VO(AsO4) (P4/n)
functional: r²SCAN+D4
formation energy: -1.90 eV/atom

pyrite-type MgF2
functional: r2SCAN
density: 3.44 g/cm³
energy above competing phases: 57 meV/atom
cohesive energy: 4.93 eV/atom
experimental value: MgF2 (P42/mnm): cohesive energy 363.7 kcal/mol (298 K); MgF2 (sellaite, P42/mnm): density 3.148 g/cm³

Cs2CaGeO4 (I-4, no. 82)
functional: HSE06
theoretical least direct gap: 5.10 eV

MnGe2O6 (P42/mnm)
functional: r²SCAN+U+rVV10
volume: 9.2 Å³/atom

HfNbC2 (P4/nmm, no. 129)
functional: PBEsol
bulk modulus: 283 GPa

Na5Ca7Co4N12 (C2, no. 5)
functional: r2SCAN
volume: 14.9 Å³/atom

MoCd8As15 (P1, no. 1), (-111)-oriented surface
functional: r²SCAN+rVV10
surface energy: 0.59 J/m2

PtTiCl6 (Fdd2, no. 43), (110)-oriented surface
functional: r2SCAN
remark: on (110), next to Pt
energy of H2's fragments side by side in r2SCAN: -0.62 eV

Ni(HNO3)(NO3)2 (P1, no. 1)
functional: r²SCAN+U+rVV10
density: 2.82 g/cm³
energy above competing phases: 15 meV/atom

Y4AlN3 (P6_3/mmc, no. 194)
functional: r2SCAN
formation energy: -1.51 eV/atom

CsAlW2O8 (P-3m1, no. 164), start: r²SCAN
functional: GW (G0W0 from r²SCAN)
theoretical band gap: 7.52 eV

BiTeS (C2/m, no. 12)
functional: HSE06 with spin-orbit coupling
narrowing of HSE06's band gap by spin-orbit coupling: 0.08 eV